[TASK] O vacancy near the interface of Hf₀.₅Zr₀.₅O₂ on SiO₂ on Si(001), 0.2 Å into the Si from interface 4, the lower (001) face of Si against SiO2, at a site bonded to 2 Si (remark: one site in one model; the same calculation in HSE06 missed its lab check): effective correlation energy U (charge -1) = -1.31 eV